Computed values

calcium vanadium manganese oxide (Ca2VMnO7) (space group Cm), Vac_O⁰ (site 5 of 5), 33-atom supercell by GGA-PBEsol -> computed energy gap between occupied and unoccupied states 0.363 eV
cadmium mercury telluride (CdHg4Te5) (space group I-4), Sb_Te (next to 4 Hg), sublattice concentration 1/15 by rVV10 -> computed energy gap between occupied and unoccupied states 0.000 eV
In6AlPAs6 (space group Imm2), neutral In-on-As antisite (site 1 of 3), 28-atom cell by GGA-PBEsol -> computed energy gap between occupied and unoccupied states 0.000 eV
Cu2O (red copper oxide) (space group Pn-3m), Be_Cu, Be doping level: 12.5% by HSE -> computed energy gap between occupied and unoccupied states 0.000 eV
hexagonal chromium disilicide, S_Cr, sublattice concentration 1/9 by r2SCAN+rVV10 -> computed energy gap between occupied and unoccupied states 0.042 eV
Sn3Ge4Si5 (space group Pm), Ge_Si⁰ (site 3 of 5), 24-atom supercell by r²SCAN -> computed energy gap between occupied and unoccupied states 0.039 eV
Ca2AlGeAs (space group P-1), P_As, sublattice concentration 1/6 by vdW-DF3-opt1 -> computed energy gap between occupied and unoccupied states 0.000 eV
SiSn (space group Pmm2), V_Si⁰ (site 3 of 6), 24-atom supercell by HSE -> computed energy gap between occupied and unoccupied states 0.000 eV